## tetragonal Ga5P3Sb2 (space group I-4m2)
BEEF-vdW results
frequency of the lowest Γ-point optical mode (negative values denote imaginary frequencies): 44.83 cm⁻¹

## orthorhombic Cs2PtCl2Br2 (space group Pmm2), (001) in-plane biaxial strain of -2%
HSE06 hybrid DFT results
frequency of the lowest Γ-point optical mode (negative values denote imaginary frequencies): 47.31 cm⁻¹

## trigonal InGaAlP3 (space group P3m1), (0001) in-plane biaxial strain of +0.5%
r2SCAN meta-GGA results
total energy per atom referenced to zero strain: 0.615 meV/atom
average in-plane stress (σxx + σyy)/2 (tensile > 0): 0.874 GPa

## ScHf2N (space group Cmmm)
PET-MAD-S 1.6 (machine-learned potential) results
bulk modulus K: 114 GPa

## tetragonal Ir4PdAuZn6 (space group I4/mmm), +1% uniaxial strain parallel to [001]
DFT (PBEsol) results
remark: without LO-TO splitting
top zone-centre optical mode: 239 cm⁻¹

## tetragonal GaAl3P2Sb2 (space group P-4m2), +2% uniaxial strain parallel to [001]
r2SCAN meta-GGA results
V/N: 24.7 Å³ per atom

## cubic CoSnSb (space group F-43m)
N12 results
remark: without LO-TO splitting
top zone-centre optical mode: 176 cm⁻¹

## YWO4 (space group C2/c)
MACE-MPA-0 (machine-learned potential) results
bulk modulus K: 144 GPa

## monoclinic Gd3RbTl2S6 (space group C2/m)
SevenNet-l3i5 (machine-learned potential) results
remark: without LO-TO splitting
top zone-centre optical mode: 246 cm⁻¹

## VRuPtAu (space group Pmmm)
SOGGA results
ΔEf: -0.11 eV per atom

## trigonal SrInP (space group P3m1)
rev-vdW-DF2 results
theoretical minimum direct energy gap: 0.724 eV

## Ti2GaN (space group R-3m), +2.25% shear strain between [1-100] and [0001]
WC results
theoretical VBM–CBM gap: 0.00 eV

## trigonal GaBP2 (space group P3m1), (10-10) in-plane biaxial strain of +0.8%
r2SCAN meta-GGA results
total energy per atom referenced to zero strain: 1.753 meV/atom
average in-plane stress (σxx + σyy)/2 (tensile > 0): 2.262 GPa

## tetragonal CaAu2O4 (space group I41/a)
HSE06 hybrid DFT results
theoretical VBM–CBM gap: 3.33 eV

## cubic NbRhPb (space group F-43m)
DFT (PBEsol) results
remark: doubtful
static k value: 35.6

## GaAlTe2 (space group Pnma)
TASK results
CBM effective mass: 0.44 m_e